DFT results

| Crystal | Space group | System | Theory | Remark | Result |
|---|---|---|---|---|---|
| Cs2ClBr | P4mm | (001) biaxial strain, ε = -0.5% | PBE0@PBE | - | theoretical bandgap energy 6.34 eV |
| TiReS2Te2 | P3m1 | - | rev-vdW-DF2 | - | DOS near E_F (about ±0.2 eV) 0.895 states/eV per atom |
| Li3TaNb2O9 | Cm | - | HSE06@PBE | - | theoretical bandgap energy 4.62 eV |
| Cu6PbGa | Pmm2 | - | SevenNet-l3i5 (machine-learned potential) | - | bulk modulus B 96 GPa |
| rock-salt HfN | - | - | r2SCAN+rVV10 | doubtful | avg. Fermi velocity v_F 11.35 10⁵ m/s |
| Ge3Si3N8 | R3 | uniaxial [0001] strain of -1.5% | DFT-PBEsol | - | average volume per atom 10.3 Å3/atom |
| Ti | Im-3m | - | AM05 | doubtful: the cell is unstable against strain in DFT | elastic stiffness constant C11 107.3 GPa; elastic stiffness constant C12 120.1 GPa; elastic stiffness constant C44 44.13 GPa |
| SrSc2ZrO6 | Pmc21 | - | MACE-MPA-0 (machine-learned potential) | - | E_f -3.45 eV per atom |